With r2SCAN+rVV10, we obtain for strontium-doped Hf0.5Zr0.5O2 in the polar Pca2_1 phase, Sr on 3.12% of cation sites with compensating V_O on 1.56% of O sites ((111) thin film under +3% biaxial strain, one quasirandom Zr16Hf15SrO63 supercell) a density of 7.784 g/cm3 and an effective polar phonon frequency of 259 cm^-1.

Calculations on polar orthorhombic Hf0.5Zr0.5O2 whose cation sites are 3.12% Gd and 3.12% Ga, with 1.56% of the O sites vacant to compensate (cell and ions relaxed to zero stress, single Hf15Zr15GdGaO63 SQS cell) with r2SCAN+rVV10 yield a density of 8.146 g/cm3 and an effective polar phonon frequency of 295 cm^-1.

With DFT (PBEsol), we obtain for a random distribution of Al on the W sublattice of W (Im-3m) (concentration of 3.0 per 100 host sites) a density of 19.2 g/cm3 and a volume dilatation referred to a perfect lattice of as many sites (uncertain by no less than 0.5 percentage points) of -0.2 %.

Calculations on O atoms randomly occupying interstitial sites in Ir (Fm-3m) (concentration of 2.9 per 100 host sites) with DFT (PBEsol) yield a density of 22.2 g/cm3 and a volume dilatation referred to a perfect lattice of as many sites (uncertain by no less than 0.5 percentage points) of 2.2 %.

Calculations on Lu-substituted wurtzite AlN (4.17% cation-site substitution) (cell and ions relaxed to zero stress, single Al46Lu2N48 SQS cell) with r2SCAN+rVV10 yield a density of 3.697 g/cm3, an effective polar phonon frequency perpendicular to c of 665 cm^-1 and an effective polar optical phonon frequency parallel to the c axis of 605 cm^-1.

Calculations on a random distribution of Al on the Re sublattice of Al6Re (Cmcm) (43% of Re sites, equivalent to 6.1 per 100 total lattice sites) with DFT (PBEsol) (remark: the perfect host distorts too) yield a density of 4.04 g/cm3 and a volume dilatation referred to a perfect lattice of as many sites (uncertain by no less than 0.5 percentage points) of 2.3 %.

Calculations on (Ca, Zr)-codoped w-AlN with Ca on 4.17% and Zr on 4.17% of cation sites (cell and ions relaxed to zero stress, single Al44Ca2Zr2N48 SQS cell) with r2SCAN+rVV10 yield a density of 3.400 g/cm3, an effective polar phonon frequency perpendicular to c of 647 cm^-1 and an effective polar optical phonon frequency parallel to the c axis of 571 cm^-1.

Calculations on tetragonal (P42/nmc) Hf0.5Zr0.5O2 with Ge on 6.25% of the cation sites (clamped to the polar phase's (111) plane at -2% biaxial strain, in its own lowest orientation, one quasi-random Hf15Zr15Ge2O64 cell) with r2SCAN+rVV10 (remark: the tetragonal cell is distorted, and is tetragonal only on average) yield a density of 8.148 g/cm3 and an effective polar phonon frequency of 250 cm^-1.